Simulation summary

When the recoil ejection of SiCl from the surface of chlorine-modified silicon (100) (starting surface: clean, p(2×2) asymmetric dimers, amount added: 5.1 atoms/nm²) (1.18 nm² cell, 0 K, one simulation of a 9.406 eV kick along the outward normal to the whole SiCl unit, which is anchored by 3 Si-Si bonds and whose Si sits 1.94 Å below the top atom) is calculated with r²SCAN molecular dynamics, the rise in potential energy 117.52 fs into the simulation is 6.92 eV and the rise in potential energy 151.04 fs into the simulation is 7.30 eV.
When the recoil ejection of W from the surface of bare W(110) (kick along the outward normal to the W atom, which has 10 W-W bonds to the surface and is outermost, 0.85 nm² cell at 0 K, one trajectory after a recoil of 11.18 eV) is calculated with r²SCAN molecular dynamics, the rise in potential energy 15.94 fs into the simulation is 1.18 eV, the rise in potential energy 33.28 fs into the simulation is 2.85 eV, the rise in potential energy 49.12 fs into the simulation is 4.32 eV, the rise in potential energy 70.85 fs into the simulation is 6.16 eV, the rise in potential energy 96.8 fs into the simulation is 7.79 eV and the rise in potential energy 123.11 fs into the simulation is 8.88 eV.
We ran r²SCAN molecular dynamics on one impact of a neutral 14 eV Ar atom on graphite(0001) (incident at 45° from the normal, on a line that passes 1.90 Å from C at the top and 1.47 Å from C at the top, slab at 0 K, depths below the host's highest atom, negative above it) (remark: one trajectory, not a mean) and found that its rise in potential energy 46.1 fs into the simulation is 4.78 eV, its rise in potential energy 58.3 fs into the simulation is 4.45 eV, its rise in potential energy 70.2 fs into the simulation is 4.74 eV, its rise in potential energy 82 fs into the simulation is 3.88 eV, its rise in potential energy 93.7 fs into the simulation is 3.86 eV and its rise in potential energy 105.5 fs into the simulation is 4.49 eV.
We ran r²SCAN molecular dynamics on one impact of a neutral 5 eV O atom on clean (1̄11) surface of monoclinic HfO₂ (normally incident, aimed 0.80 Å from O at depth 1.2 Å and 1.59 Å from Hf at depth 1.2 Å, substrate temperature 0 K, depths relative to the highest substrate atom, negative above it) (remark: the total energy wasn't well conserved; one trajectory, not a mean) and found that its rise in potential energy 46.1 fs into the simulation is 1.24 eV, its rise in potential energy 70.5 fs into the simulation is 1.69 eV, its rise in potential energy 94.2 fs into the simulation is 2.24 eV, its rise in potential energy 133 fs into the simulation is 1.53 eV, its rise in potential energy 201.3 fs into the simulation is 1.68 eV and its rise in potential energy 237 fs into the simulation is 0.36 eV.
We ran r²SCAN molecular dynamics on one impact of a neutral 6.8 eV Xe atom on bare Pt(111) slab (θi = 45° from the normal, impact parameters b1 = 1.61 Å and b2 = 0.84 Å (both top-layer Pt), Ts = 0 K, depth = 0 at the topmost host atom, negative above) (remark: one trajectory, not a mean) and found that its rise in potential energy 135.5 fs into the simulation is 1.34 eV, its rise in potential energy 186.9 fs into the simulation is 1.30 eV, its rise in potential energy 236.4 fs into the simulation is 1.22 eV, its rise in potential energy 310.3 fs into the simulation is 0.90 eV, its rise in potential energy 359.8 fs into the simulation is 0.89 eV and its rise in potential energy 403.7 fs into the simulation is 0.90 eV.